Simulation summary

LaCo<sub>2</sub>SiP (No. 107), (100) slab, 3.9 Å thick film
functional: PBEsol+DMFT
calculated band gap: 0.0 eV

Fr<sub>2</sub>PtI<sub>6</sub>, thin (111)-oriented layer, ~13 Å thick, indexed on the ordered crystal's axes
functional: HSE06
calculated band gap: 1.6 eV

Mn4FeAl5 (P4/mmm)
functional: r2SCAN
remark: doubtful: it includes the strain energy of another functional's geometry
energy of formation: -0.3 eV per atom

Ti<sub>4</sub>InN<sub>3</sub> (No. 194), substitutional P on the N site (P<sub>N</sub>) (site 2 of 2), dopant: P, 16.7%
functional: r2SCAN
lattice constant a: 3.081 Å
lattice constant c: 24.45 Å
mean distance from the doped site to its 6 nearest neighbours: 2.393 Å
change in volume per atom: 6.407 %

Hf<sub>2</sub>Mn<sub>3</sub>Fe (No. 194), (10-10) slab, 8.3 Å thick film
functional: PBEsol
surface energy: 2.9 J/m²

Ta<sub>2</sub>Rh<sub>2</sub>In (No. 139), (001) slab, 8.4 Å thick film
functional: PBEsol
work function: 4.5 eV

ZnGePAs (No. 9)
functional: HSE06
calculated band gap: 1.6 eV

Zn<sub>5</sub>S<sub>3</sub>Se<sub>2</sub> (No. 44), (010) slab, 9.7 Å thick film
functional: PBEsol
surface energy: 0.5 J/m²

ScAlN2 (R3m), neutral Sc vacancy (site 1 of 2), 32-atom cell, from the pure elements
functional: LDA
remark: doubtful: it includes the strain energy of another functional's geometry
defect formation energy: 10.0 eV

La<sub>2</sub>OS<sub>2</sub> (No. 36)
functional: PBEsol
mean electron mass: 0.61 electron masses

dugganite-type Pb<sub>3</sub>Mn<sub>3</sub>P<sub>2</sub>TeO<sub>14</sub>
functional: HSE06
remark: not the ground state
lattice constant a: 8.572 Å
lattice constant c: 5.342 Å

YbPdBi (No. 216), (110) slab, 7.0 Å thick film
functional: BLYP
remark: doubtful: it includes the strain energy of another functional's geometry
surface energy: 0.4 J/m²

Li2Ba2ThS5 (C2/m), (100) surface, 12.0 Å film
functional: HSEsol
calculated band gap: 2.8 eV

BaCuSnSb (Cmcm), (100) surface, 11.8 Å film
functional: HISS
density of states within about 0.2 eV of the Fermi level: 0.419 states/eV per atom

Au2CuSn3 (C2/m), (100) surface, 19.5 Å film
functional: r2SCAN
work function: 4.6 eV

rock-salt TaC, substitutional Mg on the Ta site (Mg<sub>Ta</sub>), sublattice concentration 1/16
functional: r2SCAN+SOC
remark: doubtful
density of states within about 0.4 eV of the Fermi level: 0.316 states/eV per atom

CuPS (No. 62), neutral S-on-P antisite (S<sub>P</sub>), 24-atom host supercell
functional: r2SCAN
density of states within about 0.4 eV of the Fermi level: 0.102 states/eV per atom

SrRh2As2 (I4/mmm), (101) surface, 15.2 Å film
functional: HISS
work function: 4.4 eV

Rb2CdSnCl6 (R-3), (10-10) surface, 6.6 Å film
functional: HSE06
ionization potential: 6.3 eV

ZnAc<sub>2</sub>O<sub>4</sub> (No. 139)
functional: PBEsol
remark: doubtful: it relaxed to a cell whose proportions differ from the given one's by over 8%
volume: 15 Å³ per atom

Ti<sub>5</sub>Ru<sub>4</sub>Ga (No. 123)
functional: PBEsol
bulk modulus: 204 GPa

NiSbAs (No. 31), (010) slab, 9.8 Å thick film
functional: SCAN+rVV10
remark: doubtful: it includes the strain energy of another functional's geometry
surface energy: 1.3 J/m²

Ni<sub>5</sub>GeSi (No. 123), substitutional In on the Ge site (In<sub>Ge</sub>), sublattice concentration 1/4
functional: PBEsol
density of states within about 0.4 eV of the Fermi level: 0.613 states/eV per atom

Rb<sub>2</sub>AgTaS<sub>4</sub> (No. 70), (010) slab, 16.9 Å thick film
functional: PBEsol
ionization potential: 4.9 eV